Computed values

## a-SiO2 terminated by OH at an areal density of 4.1 nm⁻², band of the symmetric C-H stretch of CH3 bonded to N (2 modes per cell) at the reacting site after the step O-H* + O-Hf(NEtMe)3* → (O)2Hf(NEtMe)2* + HNEtMe (earlier: Hf(NEtMe)4 binds at O-H and loses NEtMe as HNEtMe), cell area 1.5 nm²
r²SCAN+rVV10 results
remark: such values missed their lab check in r2SCAN+rVV10; one small patch, and a learned potential made the glass; the product may have lower forms
lowest harmonic frequency in the band: 2934 1/cm
harmonic wavenumber of the highest mode in the band: 2968 1/cm

## clean Si(111)-2×2 with adatoms, band of the bend of SiH bonded to four Si (2 modes per cell) at the reacting site after the step SiH3CH3(g) → SiH2CH3* + H* (at an adatom and the nearest rest atom (bare Si and bare Si)), cell area 1.5 nm²
r²SCAN+rVV10 results
remark: the product may have lower forms
lowest harmonic frequency in the band: 572 1/cm
harmonic wavenumber of the highest mode in the band: 577 1/cm